Crystal  Symmetry  Method  Mass per unit volume [g/cc]  Energy relative to competing phases [meV atom⁻¹]  Atomization energy per atom [eV/atom]  expt.
GeS2  #65  r²SCAN+rVV10  3.19  37  3.77  GeS2 (orthorhombic, Fdd2): density = 2.94 g/cm³ (287 K); GeS2 (phase not stated): cohesive energy = 3.63 eV per atom (heats of formation)